Calculations on CaCu4Zn (space group F-43m) with DFT (r2SCAN) yield a formation energy of -0.1 eV/atom.
With DFT (r2SCAN), we obtain for CaPdIn2 (space group Cmcm) a field gradient Vzz (Ca) of 2.49 ×10²¹ V/m², a field gradient's asymmetry (Ca) of 0.76, a quadrupole coupling size (Ca) of 2.45 MHz, a highest NQR line (Ca) of 0.494 MHz, a field gradient Vzz (In) of 7.79 ×10²¹ V/m² and a field gradient's asymmetry (In) of 0.43.